First-principles data

## the reaction IrH(PF3)4* + H* → Ir(PF3)4* + H2* on Al/Ir-terminated IrAl(110)
harmonic transition-state theory on rev-vdW-DF2 results
remark: this method missed its lab check on barriers; only an estimate, as no saddle converged
lg(k_f/s⁻¹) at 200 °C, site-normalised, unit coverages: -11.0
lg(k_f/s⁻¹) at 300 °C, site-normalised, unit coverages: -7.1
lg(k_f/s⁻¹) at 400 °C, site-normalised, unit coverages: -4.4
lg(k_rev/s⁻¹) at 300 °C, site-normalised, unit coverages: -8.8

## amorphous In-Ga oxide (In:Ga = 1:1), O atom (bonded to 3 Ga; 3.11 Å from the defect) at an O vacancy holding two H (charge +2; as one H on metal and a hydroxyl; the missing O was bonded to 1 In and 2 Ga; nearest metals In at 2.0 Å, Ga at 2.2 Å, Ga at 2.2 Å, Ga at 3.2 Å and In at 3.3 Å)
DFT-r2SCAN results
remark: not checked against measurements; a learned potential made the glass; the structure isn't a minimum in HSE06; without the cell's charged background, about 0.2 eV higher per unit of positive charge; with the core hole its sign may differ
O 1s binding energy shift in the initial-state approximation, relative to the O mean in the pristine film: 0.38 eV
initial-state contribution to the O 1s binding energy shift, referenced to the same atom with no defect present: 0.02 eV

## 180° polarization domain wall on the (010) plane of orthorhombic Hf0.750Ce0.250O2 (space group No. 29, Pca2_1), with the tetragonal pattern reversed and the polar layers in register, which is locally Pbca, one random arrangement of 168 sites
r²SCAN+rVV10 results
mean bond distance around Hf atoms in the domain interior: 2.156 Å
mean bond distance around Ce atoms in the domain interior: 2.303 Å
⟨d(Hf)⟩ at the DW: 2.152 Å
⟨d(Ce)⟩ at the DW: 2.286 Å

## H/Ge(111) at a coverage of one H on every top-layer Ge atom, etch step (*Ge)SiHF2 + H2O(g) → *GeH + SiHF2(OH)(g) (H2O breaking the last Si-Ge back bond), 1.25 nm² cell
r²SCAN+rVV10 results
remark: its k-points omit Γ, so the gap may be too wide
E_LUMO − E_vac of the slab (after the step, any gaseous product desorbed): -3.20 eV

## the gas-phase reaction Hf(iBu)Cl3 → HfCl3 + iBu
CCSD(T)//PBE0-D3(BJ) results
remark: not checked against measurements
BDE_298: 309.9 kJ/mol

## Ge in place of one Mo atom 2.5 Å below the Mo(111) surface
RPBE on rescaled rev-vdW-DF2 geometries results
remark: the same calculation in rev-vdW-DF2 missed its lab check on pure metals
formation energy of substitutional Ge on the Mo site (referenced to the elemental solids): 0.59 eV
ΔE_seg (this site minus the equivalent site at 5.2 Å depth): 0.12 eV

## gas-phase ion-pair formation e⁻ + tBuF → CH3CFCH3⁺ + CH3⁻ + e⁻, parent molecule: tert-butyl fluoride
r²SCAN-D4//ωB97X-D3(BJ) results
remark: not checked against measurements
minimum energy thermochemically required for the reaction at 0 K: 10.67 eV

## gas-phase ion-pair formation e⁻ + CoCl2(NMe3) → CoCl(NMe3)⁺ + Cl⁻ + e⁻
ωB97M-V//ωB97X-D3(BJ) results
remark: not checked against measurements
minimum energy thermochemically required for the reaction at 0 K: 7.20 eV